W2Nb2VCr3C6 in Pm by MACE-MPA-0 (machine-learned potential) (remark: doubtful: the cell and its end members may not have kept one structure) => energy of mixing from WNbV2C3 and WNbCr2C3 in the R3m structure -20.67 meV/atom